DFT results

Compound, Symmetry, lab value, Method, Remark, Result
tetragonal KGa3, "I-4m2, tetragonal", -, r2SCAN meta-GGA, -, calculated Kane parameter Ep for the transition across the lowest direct bandgap 0.29 eV; calculated blueshift of the optical absorption onset from the electronic band gap 0.11 eV
monoclinic TeIBr, "P2_1/c, monoclinic", -, optB86b-vdW, -, V/N 38.8 A^3/atom
tetragonal CsPd5GaTe2, "P4/mmm, tetragonal", -, r2SCAN+rVV10, -, heat of formation -0.61 eV atom⁻¹
tetragonal HoNiP2, "I-4m2, tetragonal", -, r2SCAN meta-GGA, -, density 7.26 g/cm^3; energy relative to the most stable decomposition products 29 meV per atom; total DOS at the Fermi energy 0.30 per eV per atom
rhombohedral Bi2PoTe2, "R-3m, rhombohedral", -, r2SCAN+rVV10, -, heat of formation -0.21 eV atom⁻¹
perovskite LiNiH3, -, -, "phonons alone in PBEsol, at 300 K", -, electron mean free path λ (300 K) 24.9 nm
ScAlCO, R-3m, -, r2SCAN meta-GGA, without LO-TO splitting, highest phonon wavenumber at q = 0 (without LO–TO splitting) 757 cm^-1
tetragonal GaAsCl8, "P-4, tetragonal", -, the Bethe-Salpeter equation (on r2SCAN's bands), -, S1 exciton binding energy (BSE) 0.837 eV; energy of the first bright exciton relative to the lowest singlet exciton 133 meV; total oscillator strength of the first bright excitonic transition 0.13 per nm³; singlet–triplet exchange splitting of the lowest exciton 79.6 meV
InSe, Pnnm, "InSe (phase not stated): band gap = 1.23 eV (single crystal, 298 K, indirect)", DD-r2SCANH with spin-orbit coupling, -, calculated electronic band gap 1.29 eV
orthorhombic KNaTa2O5F2, "Ima2, orthorhombic", -, r2SCAN meta-GGA, -, heat of formation -3.08 eV atom⁻¹
Tl2PdTeS, Pmc21, -, r2SCAN+rVV10, -, total magnetic moment per atom 0.00 μB/atom
orthorhombic CsBaI3, "Pnma, orthorhombic", "CsBaI3 (phase not stated): density = 4.8 g/cm³ (single crystal, Eu-doped)", r2SCAN+rVV10, -, density 4.48 g/cm^3; energy relative to the most stable decomposition products 25 meV per atom; cohesive energy Ec 3.44 eV atom⁻¹